First-principles data

r2SCAN+SOC gives Na substituting for Nb in rock-salt NbC (Fm-3m) (1 in 16) an energy of substitution of 3.82 eV.
PBEsol+DMFT gives hexagonal VNbTa2N4 (No. 187) a highest long-lived on-site d-electron moment in the paramagnetic (PM) phase of 0.055 Bohr magnetons and a largest unscreened (instantaneous) d-shell local moment of 1.685 Bohr magnetons.